DFT results

With PBEsol, we obtain for an ordered Hf0.5Ti0.5Si0.5Ge0.5(010) slab (space group Pm) (9.2-Å-thick slab) a calculated band gap of 0.00 eV.
With PW91, we obtain for C incorporated on the N sublattice (site 5 of 6) in AlGa2N3 (space group P3m1) (C doping level: 16.7%) (remark: doubtful) a M_tot per cell of 0.210 Bohr magnetons and a largest local magnetic moment (spin contribution) of 0.168 Bohr magnetons.
Calculations on a freestanding sheet of RhTaTe3S with PET-MAD-S 1.6 (machine-learned potential) yield a formation energy per atom of -0.63 eV/atom.
With PBE, we obtain for the (010) surface of MnFeCo2 (space group Immm) (6.1 Å film) a mean nearest-neighbor separation of 2.430 Å, a z_max − z_min of the slab's atomic positions of 4.371 Å and a shortest interatomic distance d_min of 2.390 Å.
Calculations on a ZnCdNCl(11-20) slab (space group R3m) (3.5-Å-thick slab) with PBE+D3 yield an electron affinity χ of 3.57 eV.
Calculations on Ge5C3 (space group P-43m) with PBEsol yield a cell length a of 4.869 Å.
Calculations on HfZrN2 (space group P-6m2) with AM05 (remark: doubtful) yield an avg. Fermi velocity vF of 5.754 10⁵ m/s.
With r2SCAN, we obtain for Cs2Se (space group Pnma) a calculated widest DOS gap near the Fermi level EF of 2.418 eV and a calculated energy gap between occupied and unoccupied states of 2.418 eV.
Calculations on an ordered Hg0.4Mg0.6S0.8Se0.2(11-20) slab (space group R3m) (8.2-Å-thick slab) with PBEsol yield a VBM depth below vacuum of 5.77 eV.
With r2SCAN, we obtain for a neutral Al vacancy defect (next to 3 As and 1 P) in Al3PAs2 (space group Imm2) (54-atom simulation cell) an avg. 1NN radial relaxation around the defect (+ outward, − inward) of -0.036 Å and a largest displacement of a host atom of 0.068 Å.
With PBEsol, we obtain for an ordered Cd0.5Hg0.5Te(11-20) slab (space group P3m1) (9.2-Å-thick slab) a VBM depth below vacuum of 5.22 eV.
Calculations on Pt2FeMo (space group P4/mmm) with MACE-MPA-0 (machine-learned potential) yield a lowest zone-centre optic mode frequency (negative when imaginary) of 86.94 cm^-1.